crystal & system & functional & remark & result \\
\hline
surface reaction MoOCl₄(ads) + Zn(ads) → MoOCl₃(ads) + ZnCl(ads) on Mo(110) bearing 14.3 preadsorbed Zn per nm² & 1.12 nm² of surface per periodic cell & optB88-vdW//rev-vdW-DF2 & the same calculation in rev-vdW-DF2 missed its lab check on clean surfaces' barriers; the barrier may be too low, as DFT didn't follow the whole path; DFT didn't follow the whole path & barrier height from the separately adsorbed reactants 0.14 eV \\
bare TiN(100) surface & reaction SiMe3Cl → SiC3H9* + Cl* (SiMe3Cl = chlorotrimethylsilane), 10 Pa gas pressure, 1.16 nm² cell & transition-state theory on rev-vdW-DF2//r2SCAN+rVV10 & this method missed its lab check on sticking probabilities; its electronic state is in doubt; with estimated vibrations & Ea(from adsorbed state, 250 °C) in the Arrhenius rate law 1.01 eV; log10 of the first-order rate constant for reaction of the adsorbed species, in s⁻¹, at 250 °C 1.9; log10 of the back-reaction rate constant in s⁻¹ at 250 °C -3.4; log10 of the reactive sticking coefficient at 250 °C -9.7 \\